Calculated properties

TASK run on Ba₃MgTa₂Se₉ [P3̄m1, No. 164] finished: directionally averaged hole effective mass (harmonic mean) = 0.531 m_0
PBEsol run on KGeP [P6₃mc, No. 186] finished: directionally averaged hole effective mass (harmonic mean) = 0.322 m_0
r2SCAN run on BaAl₂Ga₂O₇ [P6₃/m, No. 176], at a pressure of 4.5 GPa finished: directionally averaged hole effective mass (harmonic mean) = 2.202 m_0
SOGGA run on Ba2Lu2O5 [P4/mmm] finished: directionally averaged hole effective mass (harmonic mean) = 1.521 m_0, arithmetic mean of the Voigt and Reuss shear moduli = 26.93 GPa, polycrystalline Young's modulus (Hill) = 74.41 GPa, elastic constant C11 = 152.5 GPa, elastic constant C12 = 146.8 GPa
HSE06+D3 run on C₁₀H₁₅N₃O₈ [P1, No. 1], at a pressure of 2 GPa (remark: doubtful) finished: directionally averaged hole effective mass (harmonic mean) = 5.605 m_0
PBEsol run on Zn₆S₅Te [C2, No. 5] finished: directionally averaged hole effective mass (harmonic mean) = 0.337 m_0
r2SCAN run on MgBeCd₄S₆ [Cm, No. 8] finished: directionally averaged hole effective mass (harmonic mean) = 0.549 m_0
PBEsol run on Mg4Ta2O9 [P321] finished: directionally averaged hole effective mass (harmonic mean) = 1.584 m_0, E − E(P3̄c1 order, 50% unlike pairs) = 134.0 meV atom⁻¹
PBEsol run on C₁₄H₁₈Br₂At₂N₂ [P1̄, No. 2], under uniaxial strain of -0.75% in the [100] direction (remark: doubtful: the cell isn't fully relaxed) finished: directionally averaged hole effective mass (harmonic mean) = 4.060 m_0, strain energy per atom = 0.014 meV atom⁻¹, applied uniaxial stress (σ > 0 for tension) = 0.001 GPa
LAK run on BeMnS₂ [I4̄2d, No. 122], at a pressure of 4.5 GPa finished: directionally averaged hole effective mass (harmonic mean) = 1.996 m_0, largest on-site spin moment = 4.305 μ_B, median energy of optical transitions = 7.492 eV
PBEsol run on Cs2NaNF6 [Fm-3m], at 9 GPa (remark: doubtful) finished: directionally averaged hole effective mass (harmonic mean) = 6.179 m_0
r2SCAN run on Hf₂PtNiGe₂ [R3m, No. 160], cell parameters taken from Ti₂PtNiGe₂ finished: directionally averaged hole effective mass (harmonic mean) = 0.552 m_0, arithmetic mean of the Voigt and Reuss shear moduli = 93.78 GPa, polycrystalline Young's modulus (Hill) = 248.6 GPa, elastic constant C11 = 361.4 GPa, elastic constant C12 = 180.4 GPa
PBEsol run on BaSCl [C2/m] (remark: doubtful) finished: directionally averaged hole effective mass (harmonic mean) = 2.430 m_0
SCAN+rVV10 run on Y₂PdZnO₆ [R3̄, No. 148] finished: directionally averaged hole effective mass (harmonic mean) = 1.775 m_0
rMS-RPBEl run on Y₂SO₆ [I4̄2m, No. 121] finished: directionally averaged hole effective mass (harmonic mean) = 2.711 m_0
SCAN run on LiLuS2 [R-3m], -1.5% biaxial strain in the (0001) plane finished: directionally averaged hole effective mass (harmonic mean) = 0.618 m_0
r2SCAN run on In₂CS [I4̄2d, No. 122], under uniaxial strain of +1.5% in the [110] direction finished: directionally averaged hole effective mass (harmonic mean) = 0.213 m_0, median energy of optical transitions = 4.985 eV, strain energy per atom = 1.408 meV atom⁻¹, applied uniaxial stress (σ > 0 for tension) = 1.492 GPa
LDA run on Mg₄SnSiO₈ [P3m1, No. 156], under uniaxial strain of +2% in the [11̄00] direction finished: directionally averaged hole effective mass (harmonic mean) = 3.338 m_0
LDA run on CClF₃ [Cmc2₁, No. 36], at a pressure of 3 GPa finished: directionally averaged hole effective mass (harmonic mean) = 2.545 m_0
r2SCAN run on CsLiTeBr4Cl2 [C2], at 8 GPa finished: directionally averaged hole effective mass (harmonic mean) = 0.780 m_0
MN12-SX run on Cs₃SO₄F [P4̄3m, No. 215] (remark: doubtful) finished: directionally averaged hole effective mass (harmonic mean) = 3.196 m_0
r2SCAN run on SrCa₂N₂ [P3̄m1, No. 164] finished: directionally averaged hole effective mass (harmonic mean) = 1.466 m_0, arithmetic mean of the Voigt and Reuss shear moduli = 32.61 GPa, polycrystalline Young's modulus (Hill) = 84.73 GPa, elastic constant C11 = 130.3 GPa, elastic constant C12 = 53.66 GPa
r2SCAN run on CdZrN₂ [I4₁/amd, No. 141] finished: directionally averaged hole effective mass (harmonic mean) = 0.578 m_0, arithmetic mean of the Voigt and Reuss shear moduli = 89.28 GPa, polycrystalline Young's modulus (Hill) = 230.3 GPa, elastic constant C11 = 331.1 GPa, elastic constant C12 = 169.4 GPa
AM05 run on ordered Ga₀.₅Al₀.₅N [Cm, No. 8], +1.5% biaxial (100) strain at constant perpendicular cell length finished: directionally averaged hole effective mass (harmonic mean) = 0.538 m_0